- GaN, substitutional Ge impurity at the Ga site (Ge$_{\mathrm{Ga}}$), most favourable atomic arrangement for each defect charge: r2SCAN (remark: not checked against measurements) relaxation volume of the defect with charge +1, electron chemical potential at the VBM -0.5 Å³, relaxation volume at charge +1, Fermi level at the bottom of the conduction band 5.2 Å³, linear strain dependence of the formation energy under in-plane biaxial tension on (001), defect charge +1, Fermi level pinned at the valence band edge -20 meV/%, formation energy strain slope, uniaxial tension ∥ [100], q = +1, E$_F$ − E$_{VBM}$ = 0 -7 meV/%
- otherwise H-saturated Ge(110) surface, gain peak (mostly the symmetric C-H stretch of CH3 bonded to Si) in the infrared difference spectrum (after less before, reacting groups only, field normal to the surface, 20 cm-1 line width) of the step SiH3CH3(g) → SiH2CH3* + H* (at two bonded surface atoms (bare Ge and bare Ge)), in-plane cell area of 1.4 nm²: r2SCAN+rVV10 (remark: the product may have lower forms) wave number (harmonic) 3017 1/cm
- amorphous In-Ga-Zn-O (In:Ga:Zn = 5:1:6), O atom (bonded to 2 In and 1 Ga; 1.63 Å from the defect) at an O vacancy holding two H (charge +2; as one H on metal and a hydroxyl; the missing O was bonded to 3 In; nearest metals In at 2.0 Å, In at 2.3 Å, In at 2.6 Å, In at 2.9 Å and In at 3.3 Å): HSE06 on r2SCAN geometries (remark: such values missed their lab check; a learned potential made the glass) electric quadrupole coupling constant C_Q of the O-17 nucleus 3.97 MHz
- anatase TiO$_2$ co-doped with 1 Y and 1 Ta on Ti sites per 8 formula units, lowest-energy config. found, stress σ = 0: r2SCAN+rVV10 (remark: this method missed its lab check; these methods wrongly put other TiO2 phases below rutile) total energy with respect to the rutile phase -10.4 meV per formula unit
- beta-N$_4$Si$_3$ (space group No. 176), vacancy–Ti defect pair (V$_{\mathrm{N}}$–Ti$_{\mathrm{Si}}$), charge 0, spin 1/2, on the N site with 3 Si at a mean 1.73 Å, about Cs symmetry, nucleus: Ti with 4 N at 1.91 to 2.75 Å, part of the defect and with the most spin: DD-PBE0 on HSE06 geometries (remark: transition-metal guests' couplings missed their lab check; much of the isotropic part may be the PAW potential's error; the orbital term is left out, and may be large) ⁴⁷Ti Fermi contact term a$_{iso}$ 19.0 MHz
- orthorhombic Si$_2$Ti (space group No. 70), free-standing [010] NW (diameter 0.81 nm), axes chosen so that a < b < c, 30-atom Ti$_{10}$Si$_{20}$ repeat unit, axial transport at 300 K: RPBE on rescaled r2SCAN geometries (remark: not checked against measurements; partly reconstructed from the ideal cut; functionals differ widely on its moments; very sensitive to the Fermi level) ballistic conductance 1.54 G₀, Sharvin conductance per unit area 0.229 ×10¹⁵ S/m², ballistic G/A as a fraction of the bulk value 0.391, fraction of bulk conductivity at the same constant scattering time 0.132, majority-spin fraction of the ballistic conductance 53 %
- gas-phase dissociation GeH3(NHMe)⁺ → GeH2(NHMe) + H⁺: ωB97M-V//ωB97X-D3(BJ) (remark: not checked against measurements) E$_{diss}$ at 0 K 8.58 eV
- gaseous In(vinyl)⁻, doublet, anion of: vinylindium: ωB97X-D3(BJ) Hirshfeld charge on In -0.50 e, net charge on the vinyl ligand from Hirshfeld population analysis -0.50 e, In Hirshfeld spin population 0.89, Hirshfeld ρ$_{spin}$(vinyl) 0.11
- NH$_2$⁻ loss from TiF$_2$(NH$_2$)⁻ to form TiF$_2$ in the gas phase: ωB97M-V//ωB97X-D3(BJ) (remark: not checked against measurements; a ground state's spin is unsure; spin-contaminated) E$_{diss}$ at 0 K 3.93 eV
- gas-phase reaction Zn(nBu)Cl → ZnHCl + C4H8, C4H8: 1-butene: transition-state theory on ωB97M(2)//PBE0-D3(BJ) (remark: not checked against measurements) common logarithm of the unimolecular rate coefficient in the high-pressure limit (s⁻¹), 200 °C -9.9, common logarithm of the unimolecular rate coefficient in the high-pressure limit (s⁻¹), 300 °C -5.9, common logarithm of the unimolecular rate coefficient in the high-pressure limit (s⁻¹), 400 °C -3.1
- gas-phase ion-pair formation e⁻ + ZnMe(NSi2H6) → Zn(NSi2H6)⁻ + CH3⁺ + e⁻: CCSD(T)//ωB97X-D3(BJ) (remark: not checked against measurements) minimum energy thermochemically required for the reaction at 0 K 11.04 eV
- (2×1)-reconstructed Si(100) surface with each dimer atom capped by a single H, band of the antisymmetric C-H stretch of CH3 bonded to N (the higher in wavenumber of 2 such; one mode per cell) at the reacting site after the step Si-H* + Hf(NEtMe)4 → Si-Hf(NEtMe)3* + HNEtMe, in-plane cell area of 1.2 nm²: PBEsol (remark: the product may have lower forms) wave number (harmonic) 3011 1/cm